Q: What does r²SCAN give for the (110) surface of HfMnRh2 (Fm-3m)?
A: The work function is 4.43 eV.

Task: estimate the r²SCAN result for a (0 0 1)-oriented Fe5Pt4Au surface (P4/mmm, No. 123).
Answer: work function 4.54 eV

Q: What does r²SCAN give for a (5 1 0)-oriented Zr3P surface (P4_2/n, No. 86)?
A: The work function is 3.40 eV.

Task: estimate the r²SCAN result for a (2 2 1)-oriented LaReBeB3 surface (Cmmm, No. 65).
Answer: work function 3.43 eV

Task: estimate the r²SCAN result for a (1 0 0)-oriented copper(I) arsenide surface (I-43d, No. 220).
Answer: work function 4.85 eV

Task: estimate the r²SCAN result for a (1 1 1)-oriented Mn5GeSi2 surface (Cmcm, No. 63).
Answer: work function 4.09 eV

Task: estimate the r²SCAN result for the (11-20) surface of OsB (P-6m2).
Answer: work function 4.84 eV

Task: estimate the r²SCAN+rVV10 result for a (3 3 1)-oriented Ca2Ir surface (Fm-3m, No. 225).
Answer: work function 2.90 eV

Q: What does r²SCAN+U+rVV10 give for the (211) surface of KCu3O4 (Pm-3n)?
A: The work function is 4.82 eV.

Q: What does r²SCAN+rVV10 give for a (1 0 2)-oriented Hf3Ge2As4 surface (Pnma, No. 62)?
A: The work function is 4.71 eV.

Task: estimate the r²SCAN result for a (0 1 0)-oriented ordered Ta0.5Nb0.5 surface (Cmmm, No. 65).
Answer: work function 4.70 eV

Q: What does r²SCAN give for a (0 1 0)-oriented TiMnSi2 surface (Pbam, No. 55)?
A: The work function is 3.83 eV.

Q: What does r²SCAN give for a (2 0 -1)-oriented Pd2GaSi surface (P2_1, No. 4)?
A: The work function is 4.70 eV.

Q: What does r²SCAN give for a (0001)-oriented Hg5Ta2Te2S2 surface (P-3m1, No. 164)?
A: The work function is 5.47 eV.

Task: estimate the r²SCAN result for a (1 1 0)-oriented Sr4Mg3 surface (I4/mmm, No. 139).
Answer: work function 2.76 eV

Task: estimate the r²SCAN result for a (1 3 0)-oriented ordered TiGe1.5Si0.5 surface (C222_1, No. 20).
Answer: work function 4.21 eV